Formula, Space group, Functional, Remark, Result
La2MgRhO6, P-1, r2SCAN meta-GGA, "has imaginary modes; may be too low, without LO-TO splitting", maximum phonon wavenumber 699 cm^-1
rhombohedral ZnMn₃O₇·3H₂O, R3̄, r2SCAN+U+rVV10, -, maximum phonon wavenumber 3589 cm^-1; maximum ωLO(Γ) 3589 cm^-1; arithmetic mean of the phonon frequencies 795 cm^-1; first-moment Debye temperature 1524 K; largest phonon band gap 1868 cm^-1; vibrational zero-point energy 147.8 meV per atom
Sc3MgO, Pm-3m, r2SCAN meta-GGA, -, maximum phonon wavenumber 411 cm^-1; arithmetic mean of the phonon frequencies 240 cm^-1; first-moment Debye temperature 461 K; largest phonon band gap 32 cm^-1; vibrational zero-point energy 44.7 meV per atom; specific heat cv at 298 K 0.631 J/(g K)
tetragonal CaCuMg₃₀O₃₂, P4/mmm, r2SCAN meta-GGA, -, maximum phonon wavenumber 705 cm^-1; maximum ωLO(Γ) 696 cm^-1; arithmetic mean of the phonon frequencies 391 cm^-1; first-moment Debye temperature 751 K; largest phonon band gap 7 cm^-1; vibrational zero-point energy 72.8 meV per atom
Bi2MgMnO6, R3, r2SCAN+U, -, maximum phonon wavenumber 684 cm^-1; maximum ωLO(Γ) 683 cm^-1; arithmetic mean of the phonon frequencies 328 cm^-1; first-moment Debye temperature 630 K; largest phonon band gap 29 cm^-1; vibrational zero-point energy 61.0 meV per atom
orthorhombic BaRhIn₂, Cmcm, r2SCAN meta-GGA, -, maximum phonon wavenumber 163 cm^-1; arithmetic mean of the phonon frequencies 99 cm^-1; first-moment Debye temperature 190 K; largest phonon band gap 0 cm^-1; vibrational zero-point energy 18.4 meV per atom; specific heat cv at 298 K 0.208 J/(g K)
monoclinic AgCr(SO₄)₂, C2/m, r2SCAN+U, -, maximum phonon wavenumber 1278 cm^-1; arithmetic mean of the phonon frequencies 491 cm^-1; first-moment Debye temperature 941 K; largest phonon band gap 265 cm^-1; vibrational zero-point energy 91.3 meV per atom; specific heat cv at 298 K 0.554 J/(g K)
rhombohedral Na₄Fe₂(PO₄)₃, R3̄c, r2SCAN+U, "has imaginary modes; may be too low, without LO-TO splitting", maximum phonon wavenumber 1067 cm^-1
monoclinic MnPdAsO₆, C2/c, r2SCAN+U, "may be too low, without LO-TO splitting", maximum phonon wavenumber 697 cm^-1
Cu2CdGeTeSe3, Cm, r2SCAN+rVV10, "may be too low, without LO-TO splitting", maximum phonon wavenumber 268 cm^-1
α-sodium manganese(III) oxide, -, r2SCAN+U, -, maximum phonon wavenumber 692 cm^-1; maximum ωLO(Γ) 692 cm^-1; arithmetic mean of the phonon frequencies 337 cm^-1; first-moment Debye temperature 646 K; largest phonon band gap 0 cm^-1; vibrational zero-point energy 62.6 meV per atom
tetragonal MgBeTe₂, I4̄2d, r2SCAN+rVV10, -, maximum phonon wavenumber 464 cm^-1; arithmetic mean of the phonon frequencies 214 cm^-1; first-moment Debye temperature 410 K; largest phonon band gap 99 cm^-1; vibrational zero-point energy 39.8 meV per atom; specific heat cv at 298 K 0.308 J/(g K)
La3Ni4Ge4, Immm, r2SCAN meta-GGA, -, maximum phonon wavenumber 254 cm^-1; arithmetic mean of the phonon frequencies 138 cm^-1; first-moment Debye temperature 264 K; largest phonon band gap 0 cm^-1; vibrational zero-point energy 25.6 meV per atom; specific heat cv at 298 K 0.279 J/(g K)
YFeO4, I41/amd, r2SCAN+U, -, maximum phonon wavenumber 863 cm^-1; maximum ωLO(Γ) 802 cm^-1; arithmetic mean of the phonon frequencies 352 cm^-1; first-moment Debye temperature 674 K; largest phonon band gap 93 cm^-1; vibrational zero-point energy 65.4 meV per atom
triclinic Ag₂CuAsO₄, P1, r2SCAN meta-GGA, -, maximum phonon wavenumber 855 cm^-1; maximum ωLO(Γ) 855 cm^-1; arithmetic mean of the phonon frequencies 288 cm^-1; first-moment Debye temperature 553 K; largest phonon band gap 225 cm^-1; vibrational zero-point energy 53.6 meV per atom
tetragonal Ba₁₀Bi₄O₃, I4/mmm, r2SCAN+rVV10, -, maximum phonon wavenumber 311 cm^-1; arithmetic mean of the phonon frequencies 100 cm^-1; first-moment Debye temperature 192 K; largest phonon band gap 17 cm^-1; vibrational zero-point energy 18.6 meV per atom; specific heat cv at 298 K 0.183 J/(g K)
monoclinic ordered SnSe₀.₂₅S₀.₇₅, Pm, r2SCAN+rVV10, -, maximum phonon wavenumber 293 cm^-1; maximum ωLO(Γ) 293 cm^-1; arithmetic mean of the phonon frequencies 139 cm^-1; first-moment Debye temperature 266 K; largest phonon band gap 13 cm^-1; vibrational zero-point energy 25.8 meV per atom
tetragonal NaPb₂LaS₄, I4/mmm, r2SCAN+rVV10, -, maximum phonon wavenumber 290 cm^-1; maximum ωLO(Γ) 273 cm^-1; arithmetic mean of the phonon frequencies 137 cm^-1; first-moment Debye temperature 263 K; largest phonon band gap 0 cm^-1; vibrational zero-point energy 25.5 meV per atom
rhombohedral Sm₄Ge₃S₁₂, R3c, r2SCAN meta-GGA, -, maximum phonon wavenumber 427 cm^-1; maximum ωLO(Γ) 427 cm^-1; arithmetic mean of the phonon frequencies 207 cm^-1; first-moment Debye temperature 397 K; largest phonon band gap 67 cm^-1; vibrational zero-point energy 38.5 meV per atom
orthorhombic Ca₃PN, Pnma, r2SCAN meta-GGA, -, maximum phonon wavenumber 505 cm^-1; maximum ωLO(Γ) 505 cm^-1; arithmetic mean of the phonon frequencies 230 cm^-1; first-moment Debye temperature 442 K; largest phonon band gap 0 cm^-1; vibrational zero-point energy 42.8 meV per atom
Ag2Cr2SbS6, C2/m, r2SCAN meta-GGA, -, maximum phonon wavenumber 394 cm^-1; maximum ωLO(Γ) 394 cm^-1; arithmetic mean of the phonon frequencies 212 cm^-1; first-moment Debye temperature 407 K; largest phonon band gap 0 cm^-1; vibrational zero-point energy 39.5 meV per atom
Sr3VO6, Cmc21, r2SCAN meta-GGA, -, maximum phonon wavenumber 866 cm^-1; maximum ωLO(Γ) 854 cm^-1; arithmetic mean of the phonon frequencies 308 cm^-1; first-moment Debye temperature 591 K; largest phonon band gap 321 cm^-1; vibrational zero-point energy 57.3 meV per atom
orthorhombic Sr₂Al₆O₁₁, Pnnm, r2SCAN meta-GGA, -, maximum phonon wavenumber 967 cm^-1; arithmetic mean of the phonon frequencies 446 cm^-1; first-moment Debye temperature 855 K; largest phonon band gap 0 cm^-1; vibrational zero-point energy 82.9 meV per atom; specific heat cv at 298 K 0.628 J/(g K)
Ag3Ga2AlSe6, I-4, r2SCAN meta-GGA, -, maximum phonon wavenumber 364 cm^-1; maximum ωLO(Γ) 363 cm^-1; arithmetic mean of the phonon frequencies 149 cm^-1; first-moment Debye temperature 285 K; largest phonon band gap 78 cm^-1; vibrational zero-point energy 27.6 meV per atom